Calculated properties

Formula & Case & Functional & Remark & Result \\
\hline
Ga_As near the interface of pseudomorphic In$_{0.5}$Ga$_{0.5}$As on InP(001) & z = 9.6 Å into In$_{0.5}$Ga$_{0.5}$As, with z = 0 at interface 2, site surrounded by 2 Ga and 2 In nearest neighbours & HSE06 & one site in one model; this method missed its lab check & 0/-1 trap level above the In$_{0.5}$Ga$_{0.5}$As valence band edge 0.46 eV; thermodynamic transition level (0/-1), energy below the conduction band edge of In$_{0.5}$Ga$_{0.5}$As 0.05 eV; 0/-1 trap level above the InP valence band edge 0.93 eV; thermodynamic transition level (0/-1), energy below the conduction band edge of InP 0.40 eV \\
near-interface O vacancy complexed with 2 H atoms at Al$_2$O$_3$/In$_{0.5}$Ga$_{0.5}$As(110) & at a depth of 0.3 Å in a-Al$_2$O$_3$ from interface 1, its boundary with the upper In$_{0.5}$Ga$_{0.5}$As(110) surface & TASK & one site in one model; one charge is only metastable; includes a wider rearrangement of the stack; the same calculation in HSE06 missed its lab check & +2/+1 trap level above the In$_{0.5}$Ga$_{0.5}$As valence band edge 1.97 eV; +2/0 trap level above the In$_{0.5}$Ga$_{0.5}$As valence band edge 0.90 eV \\